Calculations on In2Sn2IBr5 (Cm, no. 8) with r²SCAN+SOC yield an enthalpy of mixing ΔH_mix from the C2/m end members InSnI3 and InSnBr3 of 2.633 meV per atom.

With BEEF-vdW, we obtain for InSnIBr2 (C2/m, no. 12) an enthalpy of mixing ΔH_mix from the C2/m end members InSnI3 and InSnBr3 of 2.110 meV per atom.